Tl(0001) on a corundum-structured Ga2O3(0001) substrate; r2SCAN+rVV10 (remark: this method failed a lab check: a work of adhesion's change between two substrates); ideal work of separation 0.82 J/m2; W_adh (upper limit 2 × metal surface energy) 0.82 J/m2; Young's contact angle 41 degrees
Cmcm MgTi2O5(001) on Fm-3m PbS(111); r2SCAN+rVV10; ideal work of separation 0.48 J/m2; shortest distance across the interface 2.48 Å; interface dipole barrier -0.52 eV
MgLa/Si(001) interface; DFT (r2SCAN); interfacial energy γ -0.35 J/m2
film of Sb(0001) (R-3m) on La2Zr2O7(110) (Fd-3m); r2SCAN+rVV10 (remark: this method failed a lab check: work of separation); ideal work of separation 0.28 J/m2
film of RuSb2(010) (Pnnm) on TaVO5(100) (Pnma); r2SCAN+rVV10 with HSE06 band edges; Ev(RuSb2) - Ev(TaVO5) 2.98 eV; Ec(RuSb2) - Ec(TaVO5) 0.01 eV
Zn(0001) on an Al-ended Ti2AlC(0001) substrate; r2SCAN+rVV10; ideal work of separation 1.73 J/m2; Young's contact angle 0 degrees; interface distance d_int 2.29 Å
film of CaTiSiO5(100) (P21/c) on GeTe(111) (Fm-3m); r2SCAN+rVV10; ideal work of separation 0.50 J/m2; shortest distance across the interface 1.95 Å; interface dipole barrier -0.35 eV
film of CuAl(001) (C2/m) on ErAuSn(110) (F-43m); r2SCAN+rVV10 (remark: this method failed a lab check: work of separation); ideal work of separation 2.33 J/m2
film of ScSi(001) (Cmcm) on GaN(10-10) (P63mc); r2SCAN+rVV10 (remark: this method failed a lab check: work of separation); ideal work of separation 1.92 J/m2
Te_Ge or Te_Si substitutional defect at the C49-TiSi2(010)/Si0.5Ge0.5(001) interface, 1.62·10¹⁴ at./cm²; hybrid DFT (HSE06) (remark: a lone dopant may differ; an idealized interface; the same calculation in r2SCAN failed its lab check); energy at the Si site in bulk Si0.5Ge0.5 relative to the main interface site 2.76 eV; ΔE vs. main interface site (Si site, 3rd atomic layer of Si0.5Ge0.5) 1.68 eV; E(X_Si, first atomic layer of C49-TiSi2) − E(X, main interface site) 0.00 eV; ΔE(X_Si, bulk C49-TiSi2), referenced to the main interface site 3.20 eV
NiSi(001)/Si(001) interface with Al substituted for Si, 0.56·10¹⁴ at./cm²; DFT (r2SCAN) (remark: the contact is strongly strained; an idealized interface; this method failed its lab check); E_seg (from bulk Si) -1.49 eV; energy to transfer the dopant from the NiSi interior to the interface -0.11 eV
Pm-3m TaIr3(100) on I-4 ZnAl2Se4(100); r2SCAN+rVV10 (remark: this method failed a lab check: work of separation); ideal work of separation 2.48 J/m2
film of Hf3Ge(100) (P42/n) on CaHCl(001) (P4/nmm); r2SCAN+rVV10 (remark: this method failed a lab check: work of separation); ideal work of separation 0.77 J/m2
a-SiO2/largely crystalline HfO2 stack with a dipole layer of 50% Ra/50% Th oxide; r2SCAN with HSE06's opening (remark: a learned potential made the glass); calculated Eg(slab) 4.705 eV
Fm-3m ScSb(100) on Pbca ZnAs(001); r2SCAN+rVV10; shortest distance across the interface 2.63 Å; interface dipole barrier -0.14 eV
Cm ScAl3N4(010) on Fm-3m Ag(111); r2SCAN+rVV10 (remark: an idealized interface; this method failed its lab check); inverse interfacial capacitance density in the optical limit -1.1 m²/F; clamped-ion EOT penalty -0.4 Å